Calculated properties

Calculations on gaseous ZrCl(OMe) (name: chloro(methoxo)zirconium) with ωB97M-V//ωB97X-D3(BJ) (remark: a ground state's spin is unsure) yield a ΔE_relax (anion, neutral geometry → anion geometry) of -0.13 eV. Calculations on gaseous OsH (name: osmium monohydride) with ωB97M-V//ωB97X-D3(BJ) (remark: a ground state's spin is unsure) yield a ΔE_relax (anion, neutral geometry → anion geometry) of 0.00 eV. Calculations on gaseous Ni(MeCp)H (name: hydrido(methylcyclopentadienyl)nickel) with ωB97M-V//ωB97X-D3(BJ) yield a ΔE_relax (anion, neutral geometry → anion geometry) of -0.14 eV. With ωB97M-V//ωB97X-D3(BJ), we obtain for gaseous FeF2(CO) (name: carbonyldifluoroiron) (remark: spin-contaminated) a ΔE_relax (anion, neutral geometry → anion geometry) of -0.79 eV. With ωB97M-V//ωB97X-D3(BJ), we obtain for gaseous BrO2 (name: bromine dioxide) a ΔE_relax (anion, neutral geometry → anion geometry) of -0.26 eV. Calculations on gaseous Mo(iPrCp)2H (name: hydridobis(isopropylcyclopentadienyl)molybdenum) with ωB97M-V//ωB97X-D3(BJ) yield a ΔE_relax (anion, neutral geometry → anion geometry) of -0.06 eV. With ωB97M-V//ωB97X-D3(BJ), we obtain for gaseous VS2 (name: vanadium disulfide) a ΔE_relax (anion, neutral geometry → anion geometry) of -0.31 eV. With ωB97M-V//ωB97X-D3(BJ), we obtain for gaseous PtOF (name: fluorooxoplatinum) (remark: a ground state's spin is unsure) a ΔE_relax (anion, neutral geometry → anion geometry) of -0.02 eV. Calculations on gaseous ZrH2F (name: fluorodihydridozirconium) with ωB97M-V//ωB97X-D3(BJ) (remark: a ground state's spin is unsure) yield a ΔE_relax (anion, neutral geometry → anion geometry) of -0.11 eV. Calculations on gaseous Ir(PF3) (name: (trifluorophosphine)iridium) with ωB97M-V//ωB97X-D3(BJ) (remark: a ground state's spin is unsure) yield a ΔE_relax (anion, neutral geometry → anion geometry) of -0.20 eV. Calculations on gaseous SbCl3(PH3) (name: trichloro(phosphine)antimony) with ωB97M-V//ωB97X-D3(BJ) yield a ΔE for relaxation of the anion from the neutral geometry to a weakly bound fragment complex of -1.57 eV. Calculations on gaseous MnCl(CO)5 (name: pentacarbonylchloromanganese) with ωB97M-V//ωB97X-D3(BJ) yield a ΔE_relax (anion, neutral geometry → anion geometry) of -0.89 eV. With ωB97M-V//ωB97X-D3(BJ), we obtain for gaseous CoS (name: cobalt monosulfide) (remark: a ground state's spin is unsure) a ΔE_relax (anion, neutral geometry → anion geometry) of -0.06 eV. With ωB97M-V//ωB97X-D3(BJ), we obtain for gaseous SbOBr2 (name: dibromooxoantimony) a ΔE_relax (anion, neutral geometry → anion geometry) of -0.47 eV. With ωB97M-V//ωB97X-D3(BJ), we obtain for gaseous PtO2 (name: platinum dioxide) a ΔE_relax (anion, neutral geometry → anion geometry) of -0.22 eV. Calculations on gaseous NiH (name: nickel monohydride) with ωB97M-V//ωB97X-D3(BJ) (remark: a ground state's spin is unsure) yield a ΔE_relax (anion, neutral geometry → anion geometry) of -0.02 eV. Calculations on gaseous OsH3 (name: osmium trihydride) with ωB97M-V//ωB97X-D3(BJ) (remark: a ground state's spin is unsure) yield a ΔE_relax (anion, neutral geometry → anion geometry) of -0.14 eV. With ωB97M-V//ωB97X-D3(BJ), we obtain for gaseous IrO(OH)2 (name: dihydroxooxoiridium) (remark: a ground state's spin is unsure) a ΔE_relax (anion, neutral geometry → anion geometry) of -0.37 eV. With ωB97M-V//ωB97X-D3(BJ), we obtain for gaseous ReH3 (name: rhenium trihydride) (remark: a ground state's spin is unsure; the ion may have a lower form) a ΔE_relax (anion, neutral geometry → anion geometry) of -0.10 eV. With ωB97M-V//ωB97X-D3(BJ), we obtain for gaseous Cu(OMe)2 (name: dimethoxocopper) a ΔE_relax (anion, neutral geometry → anion geometry) of -0.24 eV. With ωB97M-V//ωB97X-D3(BJ), we obtain for gaseous RhOCl2 (name: dichlorooxorhodium) a ΔE_relax (anion, neutral geometry → anion geometry) of -0.59 eV. With ωB97M-V//ωB97X-D3(BJ), we obtain for gaseous MoCl5(NHtBu) (name: (tert-butylamido)pentachloromolybdenum) (remark: the neutral has a lower form) a ΔE for relaxation of the anion from the neutral geometry to a weakly bound fragment complex of -1.04 eV. Calculations on gaseous PtH (name: platinum monohydride) with ωB97M-V//ωB97X-D3(BJ) yield a ΔE_relax (anion, neutral geometry → anion geometry) of 0.00 eV. With ωB97M-V//ωB97X-D3(BJ), we obtain for gaseous TaCl5(PH3) (name: pentachloro(phosphine)tantalum) a ΔE_relax (anion, neutral geometry → anion geometry) of -0.39 eV. With ωB97M-V//ωB97X-D3(BJ), we obtain for gaseous Zn(dmae) (name: (2-dimethylaminoethoxo)zinc) an anion relaxation energy, E(rearranged minimum) − E(neutral geometry) of -0.50 eV. Calculations on gaseous W(NtBu)(NMe2) (name: (tert-butylimido)(dimethylamido)tungsten) with ωB97M-V//ωB97X-D3(BJ) (remark: a ground state's spin is unsure) yield a ΔE_relax (anion, neutral geometry → anion geometry) of -0.07 eV. Calculations on gaseous Cu(OH)(Me-amd) (name: (N,N'-dimethylacetamidinato)(hydroxo)copper) with ωB97M-V//ωB97X-D3(BJ) yield an anion relaxation energy, E(rearranged minimum) − E(neutral geometry) of -1.18 eV. Calculations on gaseous RuF6 (name: ruthenium hexafluoride) with ωB97M-V//ωB97X-D3(BJ) yield a ΔE_relax (anion, neutral geometry → anion geometry) of -0.33 eV. Calculations on gaseous CoO(OH)2 (name: dihydroxooxocobalt) with ωB97M-V//ωB97X-D3(BJ) yield a ΔE_relax (anion, neutral geometry → anion geometry) of -0.94 eV. With ωB97M-V//ωB97X-D3(BJ), we obtain for gaseous Mo(NtBu)Br2 (name: dibromo(tert-butylimido)molybdenum) (remark: a ground state's spin is unsure) a ΔE_relax (anion, neutral geometry → anion geometry) of -0.09 eV. With ωB97M-V//ωB97X-D3(BJ), we obtain for gaseous IrBr (name: iridium monobromide) (remark: a ground state's spin is unsure) a ΔE_relax (anion, neutral geometry → anion geometry) of -0.16 eV. With ωB97M-V//ωB97X-D3(BJ), we obtain for gaseous TiCl3(NSi2H6) (name: trichloro(disilylamido)titanium) a ΔE_relax (anion, neutral geometry → anion geometry) of -0.67 eV.